First-principles data

1. monoclinic HfO2 (P21/c), Sn on Hf's site next to interstitial H, charge -1: r²SCAN Bader effective charge of an individual O atom at a distance of 0.4 Å from the defect center -1.32 e, Bader effective charge of an individual Hf atom at a distance of 2.0 Å from the defect center 2.60 e, Bader effective charge of an individual Hf atom at a distance of 2.1 Å from the defect center 2.63 e, Bader effective charge of an individual O atom at a distance of 2.4 Å from the defect center -1.30 e, average net Bader charge of 2 oxygen atoms at a distance of 2.5 Å from the defect centre -1.34 e, Bader effective charge of an individual O atom at a distance of 2.8 Å from the defect center -1.35 e
2. rock-salt polymorph of MgO, (111) film clamped to the lattice of TiN, space group R-3m, pseudocubic axes a ≤ b ≤ c, single domain at 0 K and fixed strain: r²SCAN+rVV10 with PBEsol's Born charges and ε∞ (remark: not checked against measurements; functionals give different space groups; r2SCAN+rVV10 misses the rise in permittivity seen in real (Be,Mg)O films) isotropic average of the static dielectric tensor 9.87, out-of-plane static dielectric constant 9.84, static relative permittivity along the a axis 9.87, static κ along the b axis 9.87, zero-frequency relative permittivity for E ∥ c 9.87
3. gas-phase reaction Mg(OtBu)2 → Mg(OtBu) + OtBu: PBE0-D3(BJ) (remark: not checked against measurements) bond dissociation enthalpy, ΔH_298 370.9 kJ/mol, ΔS_rxn at 298 K and 1 bar 165 J/(mol K)
4. WI3_ads on tungsten (110): rev-vdW-DF2 (remark: a bond is so stretched that an adsorbate may be little more than its pieces; some starts fell apart, so it may be short-lived) minimum W-W bond length between adsorbate and surface 2.46 Å, closest I(ads)–W(surf) contact 2.79 Å, d_W–I of the adsorbed species 2.67 Å
5. gas-phase EI fragmentation SiClBr2 + e⁻ → [SiBr2]⁺ + Cl + 2e⁻: r²SCAN-D4//ωB97X-D3(BJ) (remark: not checked against measurements) reaction threshold energy from thermochemistry at 0 K 12.13 eV
6. one K atom on free-standing monolayer 1H-WSe2 with two Se vacancies, one in each face and as close as they can be: RPBE on r²SCAN+rVV10 geometries (remark: not checked against measurements; the top is a crossing of two electronic states; the highest hop lies on one face, not in the crossing) barrier to cross the sheet from its landing position 6.64 eV
7. amorphous indium gallium zinc oxide with an atomic ratio of In:Ga:Zn = 2:1:2, O atom (bonded to 2 In, 1 Ga and 1 Zn; to 2 In and 2 Zn without the defect; 3.59 Å from the defect) at interstitial H (charge +1; as a hydroxyl; nearest metals Ga at 2.3 Å, Zn at 2.4 Å, Ga at 2.5 Å, Ga at 2.9 Å and In at 3.3 Å): r²SCAN (remark: such values missed their lab check; a learned potential made the glass; includes a lasting rearrangement of the glass) ¹⁷O quadrupolar coupling constant C_Q 3.58 MHz, EFG tensor asymmetry 0.15
8. reaction SiF3O(g) → SiOF2(g) + F(g): CCSD(T)//ωB97X-D3(BJ) (remark: not checked against measurements) bond dissociation energy (BDE) at 0 K 4.21 eV
9. gas-phase reaction Ti(NMe2)3(StBu) → Ti(NMe2)3 + StBu: CCSD(T)//PBE0-D3(BJ) (remark: not checked against measurements) bond dissociation enthalpy, ΔH_298 350.6 kJ/mol
10. Ga vacancy with added H near the interface of amorphous SiO2 on amorphous InGaZnO4 (model 2), distance from interface 1 into the amorphous InGaZnO4: 2.4 Å: HSE06 (remark: one site in one model) total spin magnetisation in charge state +2 2 μ_B, shortest bond distance from the H atom, to a neighbouring O, charge state +2 0.981 Å, Q(H) from IAO analysis, charge state +2 0.39 e, maximum on-site spin moment from Hirshfeld partitioning, on O, charge state +2 1.00 μ_B
11. non-crystalline Ga2O3, O atom (neighbours Ga at 1.90 Å (which has 4 O), Ga at 1.93 Å (5 O), Ga at 1.93 Å (4 O)), pristine structure from quench run 2, 1 eV line broadening, absolute energy scale set by the measured peak of ZnO: LAK with a full core hole on r²SCAN geometries (remark: such values missed their lab check; a learned potential made the glass) onset energy of the oxygen K-edge NEXAFS spectrum at the 0.25 Mb level 532.76 eV, centroid energy of the O K-edge absorption spectrum between 528 and 548 eV 538.44 eV, E_peak (O K-edge XAS, peak 1 of 4) 534.3 eV, O K-edge photoabsorption peak location (no. 2 of 4) 536.6 eV, oxygen K-edge NEXAFS peak position (3rd peak out of 4) 538.6 eV, photon energy of the 4th of 4 absorption maxima at the oxygen K edge 546.4 eV
12. gas-phase ion-pair formation e⁻ + W(OMe)3 → W(OMe)2⁺ + OCH3⁻ + e⁻: B2GP-PLYP-D3(BJ)//ωB97X-D3(BJ) (remark: not checked against measurements) reaction threshold energy from thermochemistry at 0 K 8.70 eV
13. gas-phase ion-pair formation e⁻ + ZnCpEt → ZnCp⁻ + C2H5⁺ + e⁻: PBE0-D3(BJ)//ωB97X-D3(BJ) (remark: not checked against measurements) reaction threshold energy from thermochemistry at 0 K 9.08 eV
14. O migration (inward) at Al3Ti(110) (Al termination), θ_O = 10.0 nm⁻² (7 atoms/cell), least-bound atom, IS: lowest subsurface minimum at depth ≤ 2.15 Å, FS: lowest minimum at depth 2.15–5 Å, rest of the adlayer still adsorbed: r²SCAN+rVV10 + harmonic transition-state theory on rescaled rev-vdW-DF2 geometries and vibrations (remark: not checked against measurements; the layer reconstructs the surface, and other reconstructions may be lower; metastable, as a structure with another adatom moved lies lower; rough, as the saddle is mainly a motion of other atoms) log₁₀(k/s⁻¹) at 200 °C -3.7, log₁₀(k/s⁻¹) at 300 °C -0.8, log₁₀(k/s⁻¹) at 400 °C 1.2
15. polar orthorhombic (Pca21) HfO2 with 50% Zr on the cation sites, the dopants filling adjacent cation planes in turn, normal to the a axis, stress-free Hf16Zr16O64 supercell, uniform polarization switching through the Pbcm phase, oxygen passing through the cation planes: r²SCAN+rVV10 mean anion displacement relative to the cations 0.690 Å, path-averaged effective charge of an anion -2.03 e
16. Ge_2Si≡Ge• defect near the interface of SiO2 on unstrained Si0.25Ge0.75(001), located in Si0.25Ge0.75, interface 2 at a distance of 0.5 Å: HSE06 (remark: one site in one model; this method failed its lab check on Si and SiC) ET,vert(0→-1) − EV(Si0.25Ge0.75) 0.85 eV, reorganization energy in the final charge state, q = 0 → -1 0.51 eV, ET,vert(-1→0) − EV(Si0.25Ge0.75) -0.15 eV, reorganization energy in the final charge state, q = -1 → 0 0.48 eV, ΔQ (0/-1) 4.5 amu^½ Å
17. 3C-SiC (F-43m) with As on 3.12% of the Si sites (1.5×10²¹ cm⁻³), periodic array of neutral dopants, at the undoped r2SCAN lattice, no spin-orbit coupling: HSE06 on r²SCAN geometries (remark: not checked against measurements) Fermi level relative to the conduction band minimum 0.656 eV
18. zincblende gallium arsenide, substitutional N on the As site (N_As), uncharged defects, concentration 1×10^20 cm^-3: HSE06 (partly with r²SCAN force constants) + T-matrix and Boltzmann transport (remark: the same calculation in r2SCAN missed its lab check) average phonon-defect scattering rate at 0.5 THz due to force-constant changes only 0.0014 ns⁻¹, average phonon-defect scattering rate at 1 THz due to force-constant changes only 0.063 ns⁻¹, average phonon-defect scattering rate at 1.5 THz due to force-constant changes only 0.88 ns⁻¹, average phonon-defect scattering rate at 2 THz due to force-constant changes only 7.8 ns⁻¹, average phonon-defect scattering rate at 3 THz due to force-constant changes only 68 ns⁻¹, average phonon-defect scattering rate at 4 THz due to force-constant changes only 16 ns⁻¹
19. gaseous CrOCl3⁻, triplet, anion of: trichlorooxochromium: ωB97X-D3(BJ) zero point energy (ZPE) 0.193 eV, harmonic wavenumber of the lowest-frequency vibration 102 cm^-1, max. harmonic vib. freq. 1102 cm^-1
20. cleavage of the Al–CH3CH(CH2)CH3 bond in adsorbed Al(CH3CH(CH2)CH3)Cl2, yielding AlCl2* + CH3CH(CH2)CH3*, on Al/Ni-terminated NiAl(110): RPBE//rev-vdW-DF2 reaction barrier measured from the adsorbed reactant 0.74 eV, apparent activation energy relative to the gas-phase reactant 0.31 eV
21. amorphous Al2O3 with 7.2 OH per nm², butylamine adsorbed, 1.11 nm² cell: ωB97M-V//r²SCAN+rVV10 (remark: not checked against measurements; one patch of a glass that a learned potential made; the slab has a lower form) energy change on adsorption of the intact molecule (negative if bound) -1.73 eV
22. Co segregant at the Ta-terminated Rh(111)/WC-type TaN(0001) coincidence interface, A = 1.00 nm² per solute, coincidence lattice of 16:13 surface meshes, azimuthal rotation 13.9°, TaN strained by 1.5% and 1.5%: RPBE (remark: not checked against measurements; an idealized interface, with no sites tried inside the TaN) E_seg,min (from a bulk Rh substitutional site, negative if bound) -0.04 eV
23. bare TiN(100), reaction Et2S → C4H9S* + H* (by C-H scission, with the H going to the surface's N; Et2S = diethyl sulfide), 1.16 nm² cell: rev-vdW-DF2//r²SCAN+rVV10 (remark: r2SCAN+rVV10 missed its lab check on barriers) ΔE‡ (from the adsorbed state) 1.24 eV, ETS relative to the separated reactants 0.30 eV
24. AlH(CH3)2 adsorbed on the (110) facet of Al3Ta with Al as the terminating layer: rev-vdW-DF2 (remark: this method missed its lab check on binding energies) adsorption free energy in the harmonic approximation at 200 °C and 10 Pa -0.28 eV, adsorption free energy in the harmonic approximation at 300 °C and 10 Pa 0.00 eV, adsorption free energy in the harmonic approximation at 400 °C and 10 Pa 0.28 eV